Within optB88-vdW//rev-vdW-DF2, H2 adsorbed on C54-TiSi2(111) with Si termination (remark: the same calculation in rev-vdW-DF2 missed its lab check) is found to have an adsorption energy (negative if bound) of -0.07 eV. Within transition-state theory on optB88-vdW//r2SCAN+rVV10, bis(ethylcyclopentadienyl)ruthenium adsorbed on a full inhibitor layer of acetylacetone (enol) (bound by Hacac + NH2* → C5H7O2* + NH3; 3.4 per nm²) on amorphous Si3N4 surface with 4.3 NH2 nm⁻² and 4.3 NH nm⁻² (1.16 nm² cell) (remark: not checked against measurements; one patch of a glass that a learned potential made; the slab has a lower form; with estimated vibrations) is found to have a Arrhenius activation energy of molecular desorption (250 °C) of 0.84 eV, a log10 of the rate constant of molecular desorption in s⁻¹ (150 °C) of 8.2, a log10 of the rate constant of molecular desorption in s⁻¹ (250 °C) of 10.1 and a log10 of the rate constant of molecular desorption in s⁻¹ (350 °C) of 11.4. An O atom (bonded to 4 Ga; 3.69 Å from the defect) at an O vacancy (charge +2; the missing O was bonded to 3 Ga; nearest metals Ga at 2.0 Å, Ga at 2.2 Å, Ga at 2.4 Å, Zn at 3.1 Å and Ga at 3.1 Å) in a-GaZnO (Ga:Zn = 2:1) was studied in LAK on r2SCAN geometries (remark: such values missed their lab check; a learned potential made the glass), where its quadrupole coupling C_Q of ¹⁷O equals 2.91 MHz. The band of the O-H stretch of weakly hydrogen-bonded OH bonded to Si (one mode per cell) at the reacting site before the step O-H* + Hf(NEtMe)4 → O-Hf(NEtMe)3* + HNEtMe on α-cristobalite SiO2(101) slab bearing 4.9 single silanols (≡Si-OH) per square nanometer of surface (1.6 nm² cell) was studied in r2SCAN+rVV10 (remark: such values missed their lab check in r2SCAN+rVV10), where its harmonic wavenumber equals 3697 cm-1 and its harmonic wavenumber with D in place of H equals 2693 cm-1. Within r²SCAN, the Σ9 (111)/(-1-15)[1-10] asymmetric tilt grain boundary in rock-salt TiC (remark: not checked against measurements) is found to have a grain boundary energy of 2.198 J/m² and an excess volume per area of 0.18 Å. gaseous AlMe2(NHtBu) (name: (tert-butylamido)dimethylaluminium) was studied in ωB97M-V//ωB97X-D3(BJ), where its N 2p share of the orbital emptied by vertical ionization equals 75 %, its C 2p share of the orbital emptied by vertical ionization equals 12 %, its Al 3p share of the orbital emptied by vertical ionization equals 7 % and its root-mean-square radius of the orbital emptied by vertical ionization equals 1.5 Å. P21/c HfO2 with 12.5% of the cations replaced by Ga and 12.5% by Nb (stress-free, one quasi-random Hf24Ga4Nb4O64 cell) was studied in HSE06 on r2SCAN+rVV10 geometries (remark: not checked against measurements), where its highest filled level relative to the polar Pca21 phase's (aligned at the anions) equals 0.01 eV and its lowest empty level relative to the polar Pca21 phase's (aligned at the anions) equals -0.11 eV. Within optB86b-vdW on r2SCAN geometries, tungsten impurity atoms dissolved in Nb4N3 [I4/mmm] (rich limits set by the pure elements or spontaneous vacancies, ignoring other compounds) (remark: the same calculation in r2SCAN missed its lab check) is found to have an equilibrium activation energy of diffusion by Nb vacancies, from its most stable site (Nb-rich) of 5.57 eV and an equilibrium activation energy of diffusion by Nb vacancies, from its most stable site (N-rich) of 3.56 eV. Within r²SCAN, wurtzite AlN with In on 16.7% of the cation sites ((0001) film at -3% biaxial strain, one quasi-random Al40In8N48 cell) (remark: not checked against measurements) is found to have a static permittivity perpendicular to c (at fixed strain) of 7.97 and a static permittivity along c (at fixed strain) of 9.32. SiHCl3 on amorphous InGaZnO4 with 6.9 OH/nm² (coverage 0.86 per nm², intact) was studied in ωB97M-V//r2SCAN+rVV10 (remark: not checked against measurements; one small patch, and a learned potential made the glass; the surface is metastable, as it has a lower form; at best metastable, as a reacted form is lower in r2SCAN+rVV10; a bond of the surface opens), where its adsorption energy (negative if bound) equals -1.28 eV. Within HSE06 on r2SCAN geometries, an O atom (bonded to 3 In and 1 Ga; 2.64 Å from the defect) at interstitial H (charge -1; as a hydroxyl; nearest metals Zn at 2.3 Å, Ga at 2.5 Å, In at 2.5 Å, Zn at 2.7 Å and Ga at 2.8 Å) in In-Ga-Zn oxide (amorphous, 4:1:1 metal atomic ratio) (remark: such values missed their lab check; a learned potential made the glass; it may ionize in a larger cell; metals trap two of the electrons, and in HSE06 such forms are almost never as stable as charge +1) is found to have a quadrupole coupling C_Q of ¹⁷O of -2.88 MHz. Within RPBE//rev-vdW-DF2, the CCHCHCHCHC + O → CCHCHCCHC + OH reaction with all species adsorbed on Ru(0001) (remark: not checked against measurements) is found to have a reaction energy (each species adsorbed separately) of 0.48 eV. Within r2SCAN+rVV10, the band of the bend of CH bonded to two C (mixed with the C-C stretch of CH bonded to two C; bend of CH bonded to two C and Hf; the 3rd highest in wavenumber of 7 such; one mode per cell) at the reacting site after the step O-H* + Hf(MeCp)2Me(OMe) → O-Hf(MeCp)2(OMe)* + CH4 on hydroxylated α-Al2O3(0001) slab bearing 15.3 bridging OH per square nanometer of surface (1.4 nm² cell) (remark: the product may have lower forms) is found to have a share of the named motion in the band of 27 %. Within a mean-field microkinetic model on r2SCAN+rVV10//rev-vdW-DF2 (worse than guessing on published processes), thermal-mode ALD Co on Co(0001) (precursor: CoCl2, co-reactant: H2) (doses: 10 Pa for 2 s then 100 Pa for 10 s, with 5 s purges) (remark: this model missed its lab check; growth may be false or begin too cold, as the functionals may put it too far downhill; no growth of Co; that may be false, as this functional puts deposition too far uphill) is found to have a net Co growth per cycle (300 °C) of 0.068 atoms/nm². Within harmonic transition-state theory on r2SCAN+rVV10//rev-vdW-DF2, CH3NH2* → CH3NH* + H* on the Si-terminated NiSi2(111) surface (remark: the same calculation in rev-vdW-DF2 missed its lab check on barriers) is found to have a log10 of the forward rate constant in s⁻¹ (200 °C) of 3.4, a log10 of the forward rate constant in s⁻¹ (300 °C) of 5.0, a log10 of the forward rate constant in s⁻¹ (400 °C) of 6.1, a log10 of the backward rate constant in s⁻¹ (300 °C, per site at unit coverages) of 1.1 and a log10 of the reaction probability per collision from the gas (300 °C) of -1.2. Within RPBE on rescaled r2SCAN geometries, a free-standing 1.06 nm diameter [100] nanowire of Ag [Fm-3m] (21 atoms per repeat) (remark: this method missed its lab check on elements' work functions) is found to have a work function of 3.93 eV. An In atom (bonded to 5 O; 2.91 Å from the defect) at interstitial H (charge +1; as a hydroxyl; nearest metals Ga at 2.5 Å, In at 2.7 Å, Zn at 2.7 Å, In at 2.9 Å and Ga at 2.9 Å) in amorphous In-Ga-Zn oxide (In:Ga:Zn = 1:2:1) was studied in r²SCAN (remark: not checked against measurements; a learned potential made the glass; without the cell's charged background, about 0.2 eV higher per unit of positive charge; with the core hole its sign may differ), where its initial-state In 1s binding-energy shift (relative to its element's mean in the defect-free film) equals 0.23 eV and its initial-state In 1s binding-energy shift (relative to the same atom without the defect) equals 0.23 eV. cerium-doped tetragonal-phase Hf0.5Zr0.5O2 (P42/nmc), doping level 6.25% of cation sites (clamped to the polar phase's (111) plane at +2% biaxial strain, in its own lowest orientation, one quasi-random Hf15Zr15Ce2O64 cell) was studied in r²SCAN (remark: the same calculation in r2SCAN+rVV10 missed its lab check; the tetragonal cell is distorted, and is tetragonal only on average), where its energy relative to the polar Pca21 film equals 20.3 meV per formula unit. Silver incorporated on the boron sublattice (AgB) in titanium diboride [P6/mmm] was studied in r²SCAN (remark: not checked against measurements; may not be converged with the cell's size), where its solution energy (against bulk Ag and bulk B) equals 7.47 eV. gaseous CuCl2 (name: copper dichloride) was studied in binary-encounter-Bethe (BEB) theory on Hartree-Fock orbitals with an ωB97M-V threshold (remark: not checked against measurements; Hartree-Fock's electronic state may differ from DFT's), where its total electron-impact ionization cross section at 12 eV equals 0.175 Å², its total electron-impact ionization cross section at 15 eV equals 1.30 Å², its total electron-impact ionization cross section at 20 eV equals 3.50 Å², its total electron-impact ionization cross section at 30 eV equals 6.30 Å², its total electron-impact ionization cross section at 50 eV equals 8.61 Å² and its total electron-impact ionization cross section at 70 eV equals 9.09 Å². gaseous SFCl (name: chlorofluorosulfur) was studied in binary-encounter-Bethe (BEB) theory on Hartree-Fock orbitals with an ωB97M-V threshold, where its peak total electron-impact ionization cross section equals 7.00 Å². the gas-phase dissociative ionization e⁻ + GeMe(NH2)2 → Ge(NH2)2⁺ + CH3 + 2 e⁻ was studied in ωB97M-V//ωB97X-D3(BJ) (remark: not checked against measurements), where its thermochemical threshold energy at 0 K equals 9.66 eV. Within r2SCAN+rVV10, monoclinic (P21/c) Hf0.5Zr0.5O2 with Fe on 18.8% of the cation sites and compensating vacancies on 4.69% of the O sites (stress-free, one quasi-random Hf13Zr13Fe6O61 cell) (remark: an electronic state is unsure) is found to have an effective coordination number of O of 3.3 and a mean bond length of O of 2.100 Å. The reaction O-H* + MoO2Cl2 → O-MoO2Cl* + HCl at a full inhibitor layer of ethanol (bound by EtOH + OH* → C2H5O* + H2O; 4.1 per nm²), less one molecule per cell, on amorphous TiO2 with 4.1 OH per nm² (1.46 nm² cell, gas at 10 Pa) was studied in transition-state theory on ωB97M-V//r2SCAN+rVV10 (remark: not checked against measurements; from a constrained structure, not a true saddle; one patch of a glass that a learned potential made; the products lie above the transition state; with estimated vibrations), where its log10 of the rate constant of the reaction from the adsorbed state in s⁻¹ (400 °C) equals 4.6.